| compound | space group | case | theory | remark | surface energy [J/m²] |
|---|---|---|---|---|---|
| YNb3O6 | P6322 | (0001) surface | r2SCAN | may be polar | 2.13 |
| LaZnSbO(103) surface | P4/nmm | - | r2SCAN+rVV10 | may be polar | 0.89 |
| Hf<sub>8</sub>O<sub>15</sub>(101) surface | Imm2 | - | r2SCAN | - | 1.30 |
| MgB2C2 | Cmce | (001) surface | r2SCAN | may be polar | 1.62 |
| Er3MgHg4 | Im-3m | (110) surface | LDA | - | 1.10 |
| InPaO<sub>3</sub>(100) surface | Pm-3m | - | r2SCAN | - | 0.56 |
| SrAc<sub>2</sub>O<sub>4</sub>(211) surface | I-42d | - | r2SCAN | - | 0.98 |
| Mg<sub>4</sub>O(01-12) surface | R-3m | - | r2SCAN | - | 0.66 |
| Re5Al3 | P4/mmm | (103) surface | r2SCAN | - | 2.64 |
| Sr2AuSb | Fm-3m | (331) surface | r2SCAN+rVV10 | - | 0.70 |
| ScGaS<sub>3</sub>(310) surface | Cc | - | r2SCAN | - | 0.56 |
| AlTiNbO<sub>6</sub>(101) surface | P4<sub>2</sub>nm | - | r2SCAN | - | 1.25 |
| RuSb<sub>2</sub>O<sub>6</sub>(110) surface | P4<sub>2</sub>/mnm | - | r2SCAN | - | 0.52 |
| Cu3Ge | I4/mmm | (213) surface | r2SCAN | - | 1.13 |
| Mo<sub>19</sub>S<sub>32</sub>(0001) surface | R3m | - | r2SCAN+rVV10 | - | 0.18 |
| CsWOF<sub>6</sub>(100) surface | Cm | - | r2SCAN+rVV10 | - | 0.17 |
| CsSrI<sub>3</sub>(010) surface | Cmcm | - | r2SCAN | - | 0.20 |
| CaPo(10-11) surface | P6<sub>3</sub>/mmc | - | r2SCAN+rVV10 | - | 0.67 |
| LiAl<sub>2</sub>AsS<sub>2</sub>(001) surface | I-4m2 | - | r2SCAN | - | 0.53 |
| ScInO<sub>3</sub>(0001) surface | R-3 | - | r2SCAN | - | 1.37 |
| AlP | Iba2 | (510) surface | r2SCAN | - | 0.86 |
| Au<sub>4</sub>WO<sub>5</sub>(101) surface | I4 | - | r2SCAN+U | - | 0.58 |
| CoNiPt(011) surface | Imm2 | - | r2SCAN | - | 2.21 |
| Fe<sub>8</sub>Sn(02-21) surface | R-3 | - | r2SCAN | - | 2.14 |